First-principles data

[HSE] orthorhombic ZnInAlO4 [Cmcm, #63]: scattering efficiency of the strongest Raman line above 50 cm⁻¹ in HSE06 = 3.3 10⁻⁹ per cm and steradian, scattering efficiency of all the Raman lines above 50 cm⁻¹, longitudinal ones aside, in HSE06 = 15.8 10⁻⁹ per cm and steradian, share of the strongest Raman line in the spectrum's area, in HSE06 = 21 %, highest vibration at Γ, without the longitudinal shift, in HSE06 = 792 cm⁻¹